We ran r2SCAN+rVV10 on yttrium scandium selenide (Y2ScSe4) (Imma, #74) and found that its plasma frequency is 3.46 eV, its rms Fermi velocity is 6.61 ×10⁵ m/s, its resistivity times mean free path is 27.3 ×10⁻¹⁶ Ω m², its lowest plasma frequency is 3.14 eV, its highest plasma frequency is 3.62 eV and its resistivity times mean free path along best axis is 25.4 ×10⁻¹⁶ Ω m².